Computed values

According to LDA, Ba$_2$VO$_4$ in I4/mmm, #139 has an E$_f$ of -3.21 eV per atom.